DFT results

[DFT-HSE06] rhombohedral Li7N2Br in R-3m, No. 166: computed band-gap energy = 2.5 eV
[DFT-r2SCAN] RbInSn2 in P212121: computed band-gap energy = 0.5 eV
[DFT-r2SCAN] hexagonal SrIrSn in P-62m, No. 189: computed band-gap energy = 0.0 eV
[DFT-HSE06] orthorhombic YbSbO4 in Pnc2, No. 30: computed band-gap energy = 4.2 eV
[DFT-r2SCAN] orthorhombic LiCa2AlSi2 in Pmc21, No. 26: computed band-gap energy = 0.0 eV
[DFT-PBE] KCuZnTe2 in I-4m2: computed band-gap energy = 0.8 eV
[DFT-r2SCAN] tetragonal KBiF4 in P4/mmm, No. 123: computed band-gap energy = 4.1 eV
[DFT-r2SCAN] LuThPt2 in Pmmn: computed band-gap energy = 0.0 eV
[DFT-HSE06] CsNaBe2O3 in Cm: computed band-gap energy = 4.5 eV
[r2SCAN+D4] triclinic P2Br3Cl4 in P-1, No. 2: computed band-gap energy = 1.9 eV
[DFT-HSE06] triclinic RbBa2Nb3O10 in P1, No. 1: computed band-gap energy = 3.5 eV
[DFT-r2SCAN] trigonal KNb2CTe2 in P-3m1, No. 164: computed band-gap energy = 0.0 eV
[DFT-HSE06] orthorhombic AgCdAs in Pnma, No. 62: computed band-gap energy = 0.0 eV
[DFT-r2SCAN] rhombohedral Mg4Pd3Bi in R-3m, No. 166: computed band-gap energy = 0.0 eV
[DFT-r2SCAN] CsTlBaTe3 in Cmcm: computed band-gap energy = 0.6 eV
[DFT-r2SCAN] hexagonal Zr5MnIn3 in P63/mcm, No. 193: computed band-gap energy = 0.0 eV